{"formula": "NiAuSn2", "sg": "Pmmn", "case": "(100) surface, 3.8 Å film", "xc": "SevenNet-l3i5 (machine-learned potential)", "surface energy per unit area [J m⁻²]": 0.6}
{"formula": "MgHg2SeTe2", "sg": "#8", "case": "(010) surface, 6.8 Å thin film", "xc": "PBEsol+D3", "remark": "doubtful: it includes the strain energy of another functional's geometry", "surface energy per unit area [J m⁻²]": 0.4}
{"formula": "Y6N5F", "sg": "C2/m", "case": "(010) surface, 10.3 Å film", "xc": "AM05", "remark": "doubtful: it includes the strain energy of another functional's geometry", "surface energy per unit area [J m⁻²]": 2.7}
{"formula": "Y3PtAl3Ge2", "sg": "#189", "case": "(10-10) surface, 6.0 Å thin film", "xc": "HSE06 hybrid DFT", "remark": "doubtful: it includes the strain energy of another functional's geometry", "surface energy per unit area [J m⁻²]": 1.2}
{"formula": "KCrOsO6", "sg": "P312", "case": "(11-20) surface, 10.2 Å film", "xc": "r2SCAN meta-GGA", "remark": "not the ground state", "surface energy per unit area [J m⁻²]": 0.1}
{"formula": "Ti8In", "sg": "#139", "case": "(001) surface, 7.8 Å thin film", "xc": "r2SCAN+rVV10", "surface energy per unit area [J m⁻²]": 2.0}
{"formula": "TiTaMoRh", "sg": "F-43m", "case": "(110) surface, 4.4 Å film", "xc": "HSE06 hybrid DFT", "remark": "doubtful: it includes the strain energy of another functional's geometry", "surface energy per unit area [J m⁻²]": 2.7}
{"formula": "Pt2NiIn4", "sg": "#166", "case": "(10-11) surface, 3.6 Å thin film", "xc": "PET-OMat-S (machine-learned potential)", "surface energy per unit area [J m⁻²]": 0.7}
{"formula": "TaMo2C", "sg": "P63/mmc", "case": "(11-20) surface, 4.5 Å film", "xc": "PET-OMat-S (machine-learned potential)", "surface energy per unit area [J m⁻²]": 2.7}
{"formula": "Co2Pt2Cu", "sg": "#44", "case": "(010) surface, 7.2 Å thin film", "xc": "EAM (force field)", "surface energy per unit area [J m⁻²]": 2.4}
{"formula": "PbSnSe2", "sg": "#166", "case": "(11-20) surface, 10.6 Å thin film", "xc": "HSE06 hybrid DFT", "remark": "doubtful: it includes the strain energy of another functional's geometry", "surface energy per unit area [J m⁻²]": 0.4}
{"formula": "MgCoGa2", "sg": "P21/c", "case": "(010) surface, 10.7 Å film", "xc": "r2SCAN meta-GGA", "surface energy per unit area [J m⁻²]": 1.6}
{"formula": "YRh2Zn2", "sg": "P4/mbm", "case": "(100) surface, 7.2 Å film", "xc": "HSE06 hybrid DFT", "remark": "doubtful: it includes the strain energy of another functional's geometry", "surface energy per unit area [J m⁻²]": 1.7}
{"formula": "Pb4SnSSe4", "sg": "R3m", "case": "(11-20) surface, 4.3 Å film", "xc": "HSE06 hybrid DFT", "surface energy per unit area [J m⁻²]": 0.1}
{"formula": "BaCa2Mg2In2", "sg": "#166", "case": "(11-20) surface, 12.7 Å thin film", "xc": "r2SCAN meta-GGA", "surface energy per unit area [J m⁻²]": 0.8}
{"formula": "Zr3Ti2N5", "sg": "Immm", "case": "(010) surface, 6.7 Å film", "xc": "r2SCAN+D3(BJ)+SOC", "surface energy per unit area [J m⁻²]": 1.9}
{"formula": "RhPdBi4", "sg": "P4/mmm", "case": "(101) surface, 3.9 Å film", "xc": "DFT-LDA", "remark": "doubtful: it includes the strain energy of another functional's geometry", "surface energy per unit area [J m⁻²]": 0.7}
{"formula": "Sc2InS", "sg": "#160", "case": "(11-20) surface, 7.0 Å thin film", "xc": "r2SCAN+SOC", "surface energy per unit area [J m⁻²]": 1.1}
{"formula": "Cd3Zn2S3Te2", "sg": "#119", "case": "(100) surface, 4.2 Å thin film", "xc": "r2SCAN meta-GGA", "surface energy per unit area [J m⁻²]": 0.3}
{"formula": "Rb2AgTaS4", "sg": "#70", "case": "(010) surface, 16.9 Å thin film", "xc": "DFT-LDA", "remark": "doubtful: it includes the strain energy of another functional's geometry", "surface energy per unit area [J m⁻²]": 0.3}
{"formula": "Ca4S3", "sg": "#166", "case": "(10-11) surface, 10.2 Å thin film", "xc": "DFT-LDA", "remark": "doubtful: it includes the strain energy of another functional's geometry", "surface energy per unit area [J m⁻²]": 1.1}
{"formula": "Ta2PtPd4", "sg": "C2/m", "case": "(100) surface, 13.3 Å film", "xc": "r2SCAN+rVV10+SOC", "remark": "doubtful: it includes the strain energy of another functional's geometry", "surface energy per unit area [J m⁻²]": 2.6}
{"formula": "La3CoAl3Sn2", "sg": "P-62m", "case": "(10-10) surface, 12.8 Å film", "xc": "HSE12s", "remark": "doubtful: it includes the strain energy of another functional's geometry", "surface energy per unit area [J m⁻²]": 0.9}
{"formula": "Y4CuIn", "sg": "P21/m", "case": "(001) surface, 8.4 Å film", "xc": "PET-MAD-S 1.6 (machine-learned potential)", "surface energy per unit area [J m⁻²]": 1.1}